DFT results

At the r²SCAN level, the (10-1) surface of Al2TiO5 [Cc] (remark: may be polar) shows an E_surf of 1.70 J/m^2.
At the r²SCAN level, InTa2S4 [Pmm2] shows a D_calc of 6.47 g/cm3, an energy of cohesion of 5.41 eV/atom and a total density of states (TDOS) at E_F of 0.305 per eV per atom.
At the r2SCAN+U level, TiWO4 [P2/c, #13] shows an E_f of -2.55 eV/atom.
At the RPBE level, a NbCuAu7In(113) slab [Cm, #8] shows an E_ad of H using RPBE of -0.16 eV.